Calculated properties

TaAlPb2O6 [Pmm2] by HISS (remark: doubtful) => mean electron mass 0.51 electron masses
ordered Ba0.2Sr0.8Te [C2/m] by PBEsol (remark: doubtful) => mean electron mass 0.34 electron masses